{"formula": "NaO2Cl", "sg": "#15", "xc": "r2SCAN+rVV10", "E_f [eV/atom]": -0.79, "lab value": "formation enthalpy -72.65 kcal/mol (298 K)"}
{"formula": "RhCoZnAl (110) surface", "sg": "#216", "case": "4.1 Å thick", "xc": "HSE12s", "theoretical bandgap [eV]": 0.00}
{"formula": "Zn11CdS2Se10", "sg": "#1", "case": "near pair", "xc": "HSE06", "theoretical largest energy gap near the Fermi level [eV]": 2.357, "theoretical occupied-unoccupied gap [eV]": 2.357}
{"formula": "ordered Cs0.25Rb0.25K0.5CaSb", "sg": "#107", "xc": "r²SCAN", "theoretical bandgap [eV]": 1.88}
{"formula": "EuCuGa3 (100) surface", "sg": "#107", "case": "4.2 Å thick", "xc": "PBEsol", "remark": "not the ground state", "E_vac − EF [eV]": 4.14}
{"formula": "NiSeS", "sg": "#198", "xc": "MACE-MPA-0 (machine-learned potential)", "volume [Å³/atom]": 16.1}
{"formula": "Ru2CuAl3", "sg": "P4/nmm", "case": "(100) surface, 4.2 Å film", "xc": "r²SCAN", "surface energy γ [J/m²]": 2.07}
{"formula": "Ba4PtAg2", "sg": "#2", "case": "neutral vacant Ag site (Va_Ag), cell size N_atoms = 35", "xc": "HSE12s", "density of electronic states g(E) within roughly 0.4 eV on either side of the Fermi level [states/eV per atom]": 0.565}
{"formula": "Ge4Sn4SeSTe6", "sg": "I4mm", "xc": "SOGGA", "remark": "doubtful: the cell and its end members may not have kept one structure", "ΔH_mix relative to Ge2Sn2STe3 (P4mm) and Ge2Sn2SeTe3 (P4mm) [meV per atom]": 0.661}
{"formula": "Au4InGa2 (10-11) surface", "sg": "#166", "case": "3.6 Å thick", "xc": "HISS", "E_vac − EF [eV]": 4.48}
{"formula": "Sb8Se3", "sg": "#12", "case": "neutral vacant Sb site (Va_Sb) (site 3 of 4), supercell of 44 atoms, under selenium-rich conditions", "xc": "LDA", "remark": "doubtful: it includes the strain energy of another functional's geometry", "ΔEf [eV]": 0.73}
{"formula": "RuSeTe", "sg": "#198", "case": "neutral Ru-on-Te antisite (Ru_Te), 24-atom supercell, referenced to the pure elements", "xc": "r2SCAN+rVV10", "ΔEf [eV]": 3.41}
{"formula": "CoPt4", "sg": "#166", "xc": "PET-OMat-S (machine-learned potential)", "volume [Å³/atom]": 14.8}
{"formula": "HfFeGe", "sg": "#129", "xc": "MACE-MPA-0 (machine-learned potential)", "remark": "without LO-TO splitting", "top zone-centre optical mode [cm^-1]": 267}
{"formula": "Pb7S3Se4", "sg": "#8", "case": "neutral Pb self-interstitial (Pb_i), 42-atom supercell, referenced to the pure elements", "xc": "LDA", "remark": "doubtful: it includes the strain energy of another functional's geometry", "ΔEf [eV]": 1.64}
{"formula": "Ag3PSe4", "sg": "#31", "case": "Pd-on-P substitution (Pd_P), substituted fraction x = 1/4", "xc": "LDA", "theoretical occupied-unoccupied gap [eV]": 0.000}